ωB97M-V//ωB97X-D3(BJ) run on gas-phase dissociation Se(NMe2)⁺ → Se + NMe2⁺ (rearranged) (remark: not checked against measurements) finished: dissociation energy at 0 K = 0.46 eV
ωB97M-V//ωB97X-D3(BJ) run on the gas-phase dissociation GeMe3(NiPr2)⁺ → GeMe2(NiPr2)⁺ + CH3 (remark: not checked against measurements) finished: dissociation energy at 0 K = 1.80 eV
ωB97M-V//ωB97X-D3(BJ) run on gas-phase dissociation AsMe2(OSiMe3)⁺ → AsMe2⁺ + OSiMe3 (remark: not checked against measurements) finished: dissociation energy at 0 K = 3.54 eV
ωB97M-V//ωB97X-D3(BJ) run on the gas-phase dissociation LaCl3(NMe3)⁺ (in loosely held pieces) → LaCl2(NMe3)⁺ + Cl (remark: not checked against measurements) finished: dissociation energy at 0 K = 2.09 eV
ωB97M-V//ωB97X-D3(BJ) run on gas-phase dissociation La(NH2)(OEt)2⁺ → La(OEt)2⁺ + NH2 (remark: not checked against measurements) finished: dissociation energy at 0 K = 1.13 eV
ωB97M-V//ωB97X-D3(BJ) run on gas-phase dissociation SMe⁺ (rearranged) → CH3⁺ + S, parent molecule: methanethiyl radical (remark: not checked against measurements) finished: dissociation energy at 0 K = 5.06 eV
ωB97M-V//ωB97X-D3(BJ) run on the gas-phase dissociation V(vinyl)4⁺ (rearranged) → V(vinyl)3⁺ (rearranged) + C2H3 (remark: not checked against measurements) finished: dissociation energy at 0 K = 4.03 eV
ωB97M-V//ωB97X-D3(BJ) run on gas-phase dissociation Sc(NH2)(OiPr)2⁺ → Sc(OiPr)2 + NH2⁺ (remark: not checked against measurements) finished: dissociation energy at 0 K = 7.20 eV
ωB97M-V//ωB97X-D3(BJ) run on gas-phase dissociation MgCl(NEtMe)⁻ → Mg(NEtMe)⁻ + Cl (remark: not checked against measurements) finished: dissociation energy at 0 K = 4.34 eV
ωB97M-V//ωB97X-D3(BJ) run on gas-phase dissociation Co(vtms)(CO)(NO)⁺ (rearranged) → Co(vtms)(NO)⁺ + CO, vtms: vinyltrimethylsilane (remark: not checked against measurements; far from the other functionals; spin-contaminated; a ground state's spin is unsure) finished: dissociation energy at 0 K = 0.81 eV
ωB97M-V//ωB97X-D3(BJ) run on gas-phase dissociation Si(OMe)3(Me-amd)⁺ → Si(OMe)3 + Me-amd⁺ (rearranged), Me-amd: N,N'-dimethylacetamidinato (remark: not checked against measurements) finished: dissociation energy at 0 K = 5.13 eV
ωB97M-V//ωB97X-D3(BJ) run on gas-phase dissociation MgCp(iPr)⁺ → Mg(iPr) + Cp⁺ (remark: not checked against measurements) finished: dissociation energy at 0 K = 4.63 eV
ωB97M-V//ωB97X-D3(BJ) run on gas-phase dissociation ScCl3(PMe3)⁻ → ScCl2(PMe3)⁻ + Cl (remark: not checked against measurements) finished: dissociation energy at 0 K = 5.75 eV
ωB97M-V//ωB97X-D3(BJ) run on gas-phase dissociation V(NtBu)Br3⁻ → V(NtBu)Br2 + Br⁻ (remark: not checked against measurements; the double hybrid and the other functionals disagree) finished: dissociation energy at 0 K = 2.54 eV
ωB97M-V//ωB97X-D3(BJ) run on gas-phase dissociation MnCp(C2Me2)(CO)⁺ → MnCp(CO) + MeC≡CMe⁺, C2Me2: 2-butyne (remark: not checked against measurements; a ground state's spin is unsure) finished: dissociation energy at 0 K = 3.95 eV
ωB97M-V//ωB97X-D3(BJ) run on gas-phase dissociation CrO2H(NMe2)⁺ (rearranged) → Cr(O)H(NMe2)⁺ + O (remark: not checked against measurements; unsure, as CCSD(T) disagrees; the double hybrid and the other functionals disagree; spin-contaminated) finished: dissociation energy at 0 K = 6.40 eV